At the r2SCAN+rVV10 shifted to the HSE06 gap level, KBiGeS₄ (P2₁/c, #14) shows a refractive index at long wavelengths of 2.52, an electronic permittivity of 6.34, a refractive index at 589 nm of 2.72, a birefringence at long wavelengths of 0.150, a birefringence at 589 nm of 0.208 and an onset of direct absorption at 1 per μm of 2.90 eV. According to r2SCAN shifted to the HSE06 gap, half-Heusler TiNiPb (F4̄3m, #216) has a refractive index at long wavelengths of 4.71, an electronic permittivity of 22.2, a refractive index at 589 nm of 5.22, an onset of direct absorption at 1 per μm of 1.49 eV, a calculated onset above band gap of 1.04 eV and an onset of direct absorption at 10 per μm of 1.49 eV. According to r2SCAN+rVV10 shifted to the HSE06 gap, C₅H₅F₅O₂Zn (P1̄, #2) has a refractive index at long wavelengths of 1.55, an electronic permittivity of 2.41, a refractive index at 589 nm of 1.57, a birefringence at long wavelengths of 0.074, a birefringence at 589 nm of 0.080 and a Abbe number of 46. At the r2SCAN+rVV10 shifted to the HSE06 gap level, C₁₂H₁₁BrN₂O (P1̄, #2) shows a refractive index at long wavelengths of 1.79, an electronic permittivity of 3.21, a refractive index at 589 nm of 1.84, a birefringence at long wavelengths of 0.265, a birefringence at 589 nm of 0.297 and a Abbe number of 22. According to r2SCAN shifted to the HSE06 gap, CuAuIn₂S₄ (Fmm2, #42) has a refractive index at long wavelengths of 2.62, an electronic permittivity of 6.88, a refractive index at 589 nm of 2.96, a birefringence at long wavelengths of 0.224, a birefringence at 589 nm of 0.388 and an onset of direct absorption at 1 per μm of 1.87 eV. According to r2SCAN+U shifted to the HSE06 gap, SrGdCoO₄ (I4mm, #107) has a refractive index at long wavelengths of 2.21, an electronic permittivity of 4.90, a refractive index at 589 nm of 2.31, a birefringence at long wavelengths of 0.054, a birefringence at 589 nm of 0.042 and a Abbe number of 15. According to r2SCAN shifted to the HSE06 gap, Zr₂RhIrBi₂ (Pm, #6) has a refractive index at long wavelengths of 4.04, an electronic permittivity of 16.4, a refractive index at 589 nm of 4.93, a birefringence at long wavelengths of 0.003, a birefringence at 589 nm of 0.031 and an onset of direct absorption at 1 per μm of 1.31 eV. According to r2SCAN+rVV10 shifted to the HSE06 gap, C₁₄H₁₅NO₂S (P1̄, #2) has a refractive index at long wavelengths of 1.78, an electronic permittivity of 3.15, a refractive index at 589 nm of 1.82, a birefringence at long wavelengths of 0.190, a birefringence at 589 nm of 0.206 and a Abbe number of 22. According to r2SCAN shifted to the HSE06 gap, CaSnF₆ (R3̄, #148) has a refractive index at long wavelengths of 1.38, an electronic permittivity of 1.89, a refractive index at 589 nm of 1.38, a birefringence at long wavelengths of 0.001, a birefringence at 589 nm of 0.001 and a Abbe number of 92. According to r2SCAN+rVV10 shifted to the HSE06 gap, C₁₄H₁₃BrClN₃O₃ (P1̄, #2) has a refractive index at long wavelengths of 1.86, an electronic permittivity of 3.45, a refractive index at 589 nm of 1.95, a birefringence at long wavelengths of 0.559, a birefringence at 589 nm of 0.698 and a Abbe number of 11. At the r2SCAN shifted to the HSE06 gap level, CaHf₁₅O₃₁ (P1, #1) shows a refractive index at long wavelengths of 2.05, an electronic permittivity of 4.18, a refractive index at 589 nm of 2.08, a birefringence at long wavelengths of 0.054, a birefringence at 589 nm of 0.058 and a Abbe number of 47. At the r2SCAN shifted to the HSE06 gap level, K2BrF8 (C2/m) shows a refractive index at long wavelengths of 1.56, an electronic permittivity of 2.44, a refractive index at 589 nm of 1.59, a birefringence at long wavelengths of 0.120, a birefringence at 589 nm of 0.142 and a Abbe number of 24. At the r2SCAN shifted to the HSE06 gap level, SnTa₂O₆ (C2/c, #15) shows a refractive index at long wavelengths of 2.30, an electronic permittivity of 5.31, a refractive index at 589 nm of 2.41, a birefringence at long wavelengths of 0.146, a birefringence at 589 nm of 0.182 and a Abbe number of 15. As measured, it has a refractive index of 2.499 (at 589 nm, greatest principal value). At the r2SCAN shifted to the HSE06 gap level, SrAg₂GeF₈ (P2/m, #10) shows a refractive index at long wavelengths of 1.54, an electronic permittivity of 2.36, a refractive index at 589 nm of 1.55, a birefringence at long wavelengths of 0.014, a birefringence at 589 nm of 0.014 and a Abbe number of 62. According to r2SCAN shifted to the HSE06 gap, double perovskite Ba₂DyOsO₆ (remark: 4f levels left out) has a refractive index at long wavelengths of 2.22, an electronic permittivity of 4.91, a refractive index at 589 nm of 2.37, an onset of direct absorption at 1 per μm of 2.79 eV, a calculated onset above band gap of 0.90 eV and an onset of direct absorption at 10 per μm of 2.88 eV. According to r2SCAN+U shifted to the HSE06 gap, V2O3F (Amm2) has a refractive index at long wavelengths of 2.50, an electronic permittivity of 6.27, a refractive index at 589 nm of 3.36, a birefringence at long wavelengths of 0.212, a birefringence at 589 nm of 0.560 and an onset of direct absorption at 1 per μm of 2.07 eV. According to r2SCAN+rVV10 shifted to the HSE06 gap, NaTl3Ce2Se6 (C2/m) has a refractive index at long wavelengths of 2.95, an electronic permittivity of 8.70, a refractive index at 589 nm of 3.89, a birefringence at long wavelengths of 0.088, a birefringence at 589 nm of 0.214 and an onset of direct absorption at 1 per μm of 1.54 eV. At the r2SCAN+rVV10 shifted to the HSE06 gap level, Rb₄AgAuAs₂ (C2/m, #12) shows a refractive index at long wavelengths of 2.57, an electronic permittivity of 6.62, a refractive index at 589 nm of 3.21, a birefringence at long wavelengths of 0.522, a birefringence at 589 nm of 0.970 and an onset of direct absorption at 1 per μm of 2.17 eV. According to r2SCAN+rVV10 shifted to the HSE06 gap, K₂CuAs (Cmcm, #63) has a refractive index at long wavelengths of 2.47, an electronic permittivity of 6.09, a refractive index at 589 nm of 2.92, a birefringence at long wavelengths of 0.387, a birefringence at 589 nm of 0.717 and an onset of direct absorption at 1 per μm of 2.28 eV. According to r2SCAN+U shifted to the HSE06 gap, Ti2NbO6 (P-31m) has a refractive index at long wavelengths of 2.92, an electronic permittivity of 8.55, a refractive index at 589 nm of 2.44, a birefringence at long wavelengths of 0.845, a birefringence at 589 nm of 0.384 and an onset of direct absorption at 1 per μm of 1.15 eV. At the r2SCAN+rVV10 shifted to the HSE06 gap level, TlPuH2Cl8 (P-1) shows a refractive index at long wavelengths of 1.91, an electronic permittivity of 3.65, a refractive index at 589 nm of 2.13, a birefringence at long wavelengths of 0.103, a birefringence at 589 nm of 0.216 and an onset of direct absorption at 1 per μm of 2.12 eV. According to r2SCAN shifted to the HSE06 gap, K3CrRh2Se6 (C2/m) has a refractive index at long wavelengths of 2.90, an electronic permittivity of 8.41, a refractive index at 589 nm of 3.63, a birefringence at long wavelengths of 0.521, a birefringence at 589 nm of 0.928 and an onset of direct absorption at 1 per μm of 2.20 eV. According to r2SCAN+U shifted to the HSE06 gap, Li₂CuCo₂O₆ (C2/m, #12) has a refractive index at long wavelengths of 2.87, an electronic permittivity of 8.25, a refractive index at 589 nm of 3.20, a birefringence at long wavelengths of 0.736, a birefringence at 589 nm of 2.078 and an onset of direct absorption at 1 per μm of 1.51 eV. According to r2SCAN+rVV10 shifted to the HSE06 gap, C₅H₆AgN₃O₂ (Fdd2, #43) has a refractive index at long wavelengths of 1.78, an electronic permittivity of 3.18, a refractive index at 589 nm of 1.85, a birefringence at long wavelengths of 0.272, a birefringence at 589 nm of 0.295 and a Abbe number of 15.